We ran DFT (r2SCAN) on As at the S position (site 2 of 3) in Sr$_2$ZnS$_3$ (Pnma) (1 of 24 replaced) and found that its substitution energy E$_{sub}$ is 3.19 eV.

When Sb at the Sn position (5-fold site) in Ba$_2$Pd$_4$AuSn$_3$ (C222) (1 of 9 replaced) is calculated with PET-OMat-S (machine-learned potential), the substitution energy E$_{sub}$ is -0.25 eV.

When In at the Ga position (site 3 of 3) in ordered Ga$_{0.75}$Al$_{0.25}$As$_{0.5}$Sb$_{0.5}$ (Pm) (1 of 12 replaced) is calculated with DFT-PBEsol, the substitution energy E$_{sub}$ is 0.43 eV.

We ran SCAN+rVV10 on Cl at the Se position in PbSe$_2$ (lead diselenide) (Pa-3) (1 of 16 replaced) (remark: doubtful: it includes the strain energy of another functional's geometry) and found that its substitution energy E$_{sub}$ is -0.99 eV.

We ran hybrid DFT (HSE06) on Sr at a substitutional site in rhombohedral bismuth (1 of 32 replaced) (remark: doubtful) and found that its substitution energy E$_{sub}$ is -0.96 eV.

We ran PET-OMAD-S (machine-learned potential) on In substituting for Ge in Sc4Ge2O (I4/mmm) (1 in 10) and found that its substitution energy E$_{sub}$ is 0.99 eV.

When As at the Bi position in La$_2$Sc$_2$Bi$_2$P (I4/mmm) (1 of 10 replaced) is calculated with DFT (r2SCAN), the substitution energy E$_{sub}$ is -0.30 eV.

We ran DFT-PBEsol on Be substituting for Pt in fluorite-type PtSn2 (Fm-3m) (1 in 8) and found that its substitution energy E$_{sub}$ is 2.18 eV.

We ran DFT (LDA) on Al at the Sn position in chalcopyrite-type zinc tin antimonide (1 of 8 replaced) (remark: doubtful: it includes the strain energy of another functional's geometry) and found that its substitution energy E$_{sub}$ is -0.15 eV.

We ran r2SCAN+D4 on Sb substituting for Te in Ca4BiTe2Br (I4/mmm) (1 in 10) and found that its substitution energy E$_{sub}$ is 2.27 eV.

When P substituting for Se in PtPdTe2Se2 (P21/c) (1 in 8) is calculated with rVV10 (remark: doubtful), the substitution energy E$_{sub}$ is 0.20 eV.

We ran DFT-PBEsol on Al at the Ti position in C15 TiCo$_2$ (Fd-3m) (1 of 8 replaced) and found that its substitution energy E$_{sub}$ is 0.18 eV.

We ran SevenNet-0 (machine-learned potential) on Hf at the Ti position (8-fold site) in Ti$_5$NiSb$_3$ (P6$_3$/mcm) (1 of 20 replaced) and found that its substitution energy E$_{sub}$ is 0.24 eV.

We ran r2SCAN+rVV10+SOC on Zr at the La position in LaRuPdSi$_2$ (I-4m2) (1 of 9 replaced) (remark: doubtful: it includes the strain energy of another functional's geometry) and found that its substitution energy E$_{sub}$ is 0.79 eV.

When Sb at the P position (next to 3 Mo and 3 W) in TaW$_2$MoP$_4$ (P3m1) (1 of 16 replaced) is calculated with PET-MAD-S 1.6 (machine-learned potential), the substitution energy E$_{sub}$ is 2.81 eV.

When Hf at the Zr position in ZrV$_2$Ga$_4$ (I4/mmm) (1 of 4 replaced) is calculated with MACE-MPA-0 (machine-learned potential), the substitution energy E$_{sub}$ is 0.39 eV.